InSn [P4/mmm]
functional: LDA
remark: doubtful
mean carrier speed at the Fermi energy: 12.23 10⁵ m/s

Sc4AlN5 [Immm]
functional: GGA-PBEsol
remark: without LO-TO splitting
top zone-centre optical mode: 690 cm⁻¹